C17H17O2N (space group P-1) by G0W0 from r²SCAN → calculated minimum direct gap minus fundamental gap from G0W0, excluding exciton binding 0.22 eV
zinc-blende CdS (space group F-43m) by G0W0 from r²SCAN → calculated minimum direct gap minus fundamental gap from G0W0, excluding exciton binding 0.00 eV
GaSI (space group Pca21) by G0W0 from r²SCAN → calculated minimum direct gap minus fundamental gap from G0W0, excluding exciton binding 0.00 eV
Ba3Sr4O7 (space group C2/m) by G0W0 from r²SCAN → calculated minimum direct gap minus fundamental gap from G0W0, excluding exciton binding 0.01 eV